At the HSE06 level, hexagonal V3CrB8 in P6/mmm shows a theoretical band gap of 0.00 eV.